PdAuIn2(10-10) surface [P-3m1, trigonal], 14.5 Å film | BLYP | N(E) within ~0.2 eV of EF: 0.411 states/eV per atom
NaLiTe [P-62m, hexagonal], I atom occupying a Te lattice site (next to 6 Li and 3 Na), 1 in 9 | r2SCAN (remark: doubtful) | total spin moment per cell: 0.182 μB | largest local magnetic moment (spin contribution): 0.007 μB
Be6SeS5 [P31m, trigonal] | LDA | E_form: -1.00 eV atom⁻¹
Zr3AlC2 MAX phase [P6_3/mmc, hexagonal], Ti atom occupying a Zr lattice site (3-fold site), 1 in 24 | HSE06 | substitution energy E_sub: 0.16 eV
TiVC(110) surface [I-42d, tetragonal], 7.3 Å film | r2SCAN | avg. NN distance rNN: 2.034 Å | film thickness (nucleus to nucleus): 6.518 Å | shortest interatomic distance: 1.983 Å
ilmenite-type LiNbO3 [R-3, rhombohedral], Na atom occupying a Nb lattice site, 1 in 8 | r2SCAN | total spin moment per cell: 4 μB | largest local magnetic moment (spin contribution): 0.820 μB
ZrMoN2 [P-6m2, hexagonal], P atom occupying a N lattice site (next to 3 Mo and 2 Zr), 1 in 16 | r²SCAN+SOC | substitution energy E_sub: 1.32 eV
Ti2PtPdGa2 [P-6m2, hexagonal], Al atom occupying a Ga lattice site (next to 3 Pd, 2 Pt and 6 Ti), 1 in 12 | r²SCAN+SOC | N(E) within ~0.4 eV of EF: 0.636 states/eV per atom
In6Al2N5P3 [P1, triclinic] | LDA | N(E) within ~0.4 eV of EF: 0.039 states/eV per atom
Co5Ag3 [P1, triclinic], Cd atom occupying an Ag lattice site (next to 6 Ag and 6 Co), 1 in 12 | PBEsol | substitution energy E_sub: -0.20 eV
BeZnTe2 [Pmn2_1, orthorhombic] | r2SCAN | bulk modulus B0: 55 GPa
YIr6Ge3Si [P-6m2], neutral Ge vacancy, 33-atom cell, from the pure elements | PET-OMAD-S (machine-learned potential) | defect formation enthalpy ΔHf: 3.01 eV
ordered WSe1.5Te0.5 [Pmm2, orthorhombic], Bi atom occupying a Te lattice site, 1 in 4 | MGGAC | total spin moment per cell: 1.02 μB | largest local magnetic moment (spin contribution): 0.214 μB
Zr3Co4Ge4 [Immm, orthorhombic] | HSE06 | calculated Eg: 0.00 eV
Sb2Te3 [P-3m1], sheet, 3 layers | rVV10 | cleavage energy Ecl: 0.38 J/m²
Co2AgAl4 [R3m, rhombohedral] | EAM (force field) (remark: doubtful: it relaxed to a cell whose proportions differ from the given one's by over 8%) | bulk modulus B0: 102 GPa
TiPdCuIn(110) surface [F-43m, cubic], 8.9 Å film | r2SCAN | work function: 4.36 eV
MgPd2Cu [Fm-3m], (110) surface, 4.3 Å film | PBEsol | surface formation energy: 1.45 J/m²
Ru2Al3 [I4/mmm, tetragonal], Cd atom occupying a Ru lattice site, 1 in 10 | PBEsol | substitution energy E_sub: 2.20 eV
In4AlP3SbAs [Cm] | LDA (remark: doubtful: it includes the strain energy of another functional's geometry) | energy of mixing ΔE_mix (reference states: In4AlP3As2 and In4AlP3Sb2, both in space group Imm2): 2.964 meV per atom
K3InBr4 [I4/mmm, tetragonal] | PBEsol (remark: without LO-TO splitting) | highest-frequency Γ mode without LO–TO splitting: 122 cm-1
CoSn2 [I4/mcm, tetragonal] | PBEsol | N(E) within ~0.4 eV of EF: 0.563 states/eV per atom
ordered CaGa1.5Al0.5 [Cm, monoclinic] | HSE06 | calculated Eg: 0.00 eV
Ti4CoAg [P4/mmm] | PBEsol+DMFT | maximum long-time d-shell magnetic moment in the paramagnetic phase: 0.337 μB | max. instantaneous d moment: 1.685 μB | ratio of the quasiparticle effective mass to the band mass: 1.357
ordered Zr0.75Ti0.25As(11-20) surface [P3m1, trigonal], 9.3 Å film | r²SCAN+SOC | N(E) within ~0.2 eV of EF: 0.570 states/eV per atom
Ge3Si2C [I-4m2], (100) surface, 7.4 Å film, hydrogen-capped | vdW-DF3-opt2 (remark: doubtful: it includes the strain energy of another functional's geometry) | surface energy referenced to the bulk and molecular H2: -0.074 J/m²
BaMgZn2Al2 [P-3m1, trigonal], In atom occupying a Zn lattice site, 1 in 8 | AM05 (remark: doubtful: it includes the strain energy of another functional's geometry) | substitution energy E_sub: 0.04 eV
LaAg2Zn(10-10) surface [R-3m, rhombohedral], 7.9 Å film | HSE06 (remark: doubtful: it includes the strain energy of another functional's geometry) | surface formation energy: 0.80 J/m²
WRh2(001) surface [I4_1/amd, tetragonal], 22.9 Å film | r²SCAN+SOC | N(E) within ~0.2 eV of EF: 0.719 states/eV per atom
Rb2TiCl4Br2 [I4/mmm] | LDA | average electron effective mass: 2.15 m0
GaAlS3(010) surface [Pnma, orthorhombic], 5.3 Å film | vdW-DF2 | electron affinity: 4.61 eV
Mg5PdZn2 [Fmmm, orthorhombic], Ag atom occupying a Pd lattice site, 1 in 8 | r2SCAN | substitution energy E_sub: 0.94 eV